Computed values

Calculations on Cs6Ag3Ta2SbTe12 (No. 15) with HSE06 hybrid DFT yield a computed band-gap energy (incl. SOC) of 1.37 eV.

Calculations on Ag16PbCd8Ge7S32 (No. 1) with r²SCANh yield a computed band-gap energy (incl. SOC) of 1.59 eV, a ρ_calc of 4.86 g/cm³ and a decomposition energy ΔEd (compound minus competing phases) of 12 meV atom⁻¹.

With HSE06 hybrid DFT, we obtain for the magnesium mercury selenide Mg31HgSe31 (No. 99) a computed band-gap energy (incl. SOC) of 2.61 eV.

Calculations on Sn7Ge15IrO44(PO4) (No. 1) with r²SCANh yield a computed band-gap energy (incl. SOC) of 1.61 eV.

Calculations on BaSr3Ti2Ge2O12 (No. 224) with HSE06 hybrid DFT yield a computed band-gap energy (incl. SOC) of 4.39 eV, a ρ_calc of 5.98 g/cm³ and a decomposition energy ΔEd (compound minus competing phases) of 60 meV atom⁻¹.

With HSE06 hybrid DFT, we obtain for Hf4As8O27 (P1) a computed band-gap energy (incl. SOC) of 4.32 eV.

With r²SCANh, we obtain for Lu4Ta12O35S (Cm) a computed band-gap energy (incl. SOC) of 3.47 eV, a ρ_calc of 9.00 g/cm³ and a decomposition energy ΔEd (compound minus competing phases) of 45 meV atom⁻¹.

With r²SCANh, we obtain for Mg16TcSb7N24 (Pm) a computed band-gap energy (incl. SOC) of 1.10 eV, a ρ_calc of 4.35 g/cm³ and a decomposition energy ΔEd (compound minus competing phases) of 21 meV atom⁻¹.